YGaSe2(11-20) surface (space group R-3m, rhombohedral), 10.1 Å thin film by r2SCAN => specific surface energy 0.70 J m⁻²
YHOS (space group P21/m), (010) surface, 3.9 Å film by LDA (remark: doubtful: it includes the strain energy of another functional's geometry) => specific surface energy 0.81 J m⁻²
CrRh4(110) surface (space group I4/m, tetragonal), 8.4 Å thin film by r2SCAN (remark: doubtful: it includes the strain energy of another functional's geometry) => specific surface energy 2.75 J m⁻²
Mg2Sc2Pd(110) surface (space group I4/mmm, tetragonal), 9.2 Å thin film by SevenNet-l3i5 (machine-learned potential) => specific surface energy 0.71 J m⁻²
Hf3Ti3GeSi2(10-10) surface (space group P-62m, hexagonal), 12.1 Å thin film by HSE06 (remark: doubtful: it includes the strain energy of another functional's geometry) => specific surface energy 2.62 J m⁻²
AgSbSe3(100) surface (space group C2/m, monoclinic), 20.4 Å thin film by HSE12s (remark: doubtful: it includes the strain energy of another functional's geometry) => specific surface energy 0.30 J m⁻²
MgY2F8 (space group C2/m), (110) surface, 11.0 Å film by r2SCAN => specific surface energy 1.14 J m⁻²
FeN4(110) surface (space group P-1, triclinic), 3.6 Å thin film by r2SCAN => specific surface energy -0.80 J m⁻²
Ca2IrZn6(0001) surface (space group P-3m1, trigonal), 11.9 Å thin film by OFR2 (remark: doubtful: it includes the strain energy of another functional's geometry) => specific surface energy 0.97 J m⁻²
ZnP2 (space group Pna21), (010) surface, 10.2 Å film by PBEsol => specific surface energy 1.20 J m⁻²
LiCrGe2O6(001) surface (space group C2/c, monoclinic), 10.2 Å thin film by rigid-ion Morse (force field) => specific surface energy 1.84 J m⁻²
CsRb4Br5(100) surface (space group I4/mmm, tetragonal), 9.8 Å thin film by HSE06 => specific surface energy 0.18 J m⁻²
TaNb4Se2S2(001) surface (space group C2/m, monoclinic), 6.9 Å thin film by r2SCAN => specific surface energy 0.83 J m⁻²
Sc2Ti2Ge2N (space group I4/mmm), (100) surface, 6.0 Å film by LDA (remark: doubtful: it includes the strain energy of another functional's geometry) => specific surface energy 1.97 J m⁻²
Ni2AuCuSn4(10-10) surface (space group P-3m1, trigonal), 3.5 Å thin film by r2SCAN => specific surface energy 0.90 J m⁻²
V3Ru(110) surface (space group Fm-3m, cubic), 6.3 Å thin film by r2SCAN+SOC => specific surface energy 3.08 J m⁻²
CaPdCuGa(11-20) surface (space group R3m, rhombohedral), 8.6 Å thin film by HSE06 (remark: doubtful: it includes the strain energy of another functional's geometry) => specific surface energy 1.06 J m⁻²
Ni3Al(100) surface (space group Pmmn, orthorhombic), 4.0 Å thin film by HSE06 (remark: doubtful: it includes the strain energy of another functional's geometry) => specific surface energy 1.99 J m⁻²
RuZnO4(001) surface (space group P2/c, monoclinic), 5.0 Å thin film by SevenNet-0 (machine-learned potential) => specific surface energy 0.55 J m⁻²
TaSi2C3(100) surface (space group I-4m2, tetragonal), 9.5 Å thin film by PET-OMAD-S (machine-learned potential) => specific surface energy 2.04 J m⁻²
BaOsF6(11-20) surface (space group R-3, rhombohedral), 7.5 Å thin film by SevenNet-l3i5+D3(BJ) (machine-learned potential) => specific surface energy 0.38 J m⁻²
BaMgSi(010) surface (space group Pnma, orthorhombic), 11.9 Å thin film by PBEsol+D3 => specific surface energy 1.05 J m⁻²
Rh2AgGa2(100) surface (space group P4/mbm, tetragonal), 3.5 Å thin film by HSEsol (remark: doubtful: it includes the strain energy of another functional's geometry) => specific surface energy 1.79 J m⁻²
TiW3(010) surface (space group Immm, orthorhombic), 8.9 Å thin film by HSEsol (remark: doubtful: it includes the strain energy of another functional's geometry) => specific surface energy 3.47 J m⁻²
MgPbF6(11-20) surface (space group R-3, rhombohedral), 13.3 Å thin film by PET-OMat-S (machine-learned potential) => specific surface energy 0.65 J m⁻²
MgAcReO6(11-20) surface (space group P312, trigonal), 5.2 Å thin film by PBEsol => specific surface energy 0.75 J m⁻²
Zr4NiCu(101) surface (space group P4/mcc, tetragonal), 4.0 Å thin film by HSE06 (remark: doubtful: it includes the strain energy of another functional's geometry) => specific surface energy 1.76 J m⁻²
Cs2SnBr4I2(100) surface (space group I4/mmm, tetragonal), 11.9 Å thin film by PBEsol => specific surface energy 0.08 J m⁻²
NiAu2 (space group I4/mmm), (110) surface, 6.0 Å film by EAM (force field) => specific surface energy 1.20 J m⁻²
Ta2W2C3Si(010) surface (space group C2/m, monoclinic), 7.7 Å thin film by PET-MAD-S 1.6 (machine-learned potential) => specific surface energy 2.54 J m⁻²
AgCdGaTe3(010) surface (space group Cm, monoclinic), 8.9 Å thin film by HSE06 => specific surface energy 0.19 J m⁻²
Ir6Al2B(111) surface (space group Fm-3m, cubic), 18.1 Å thin film by PET-OMAD-S (machine-learned potential) => specific surface energy 2.18 J m⁻²